When LaNiPdAl5 (space group Imm2, orthorhombic) is calculated with DFT (PBEsol), the heat of formation is -0.66 eV atom⁻¹.
We ran r2SCAN meta-GGA on Li2SrMgSb2 (space group P-3m1) and found that its heat of formation is -0.89 eV atom⁻¹.
We ran r2SCAN+rVV10 on lanarkite (Pb2O(SO4)) and found that its heat of formation is -1.57 eV atom⁻¹. In the lab, Pb2O(SO4) (C2/m) shows a formation enthalpy of -1182 kJ/mol (lanarkite, 298 K).
When huntite-type YGa3(BO3)4 (space group R32) is calculated with r2SCAN meta-GGA, the heat of formation is -2.59 eV atom⁻¹.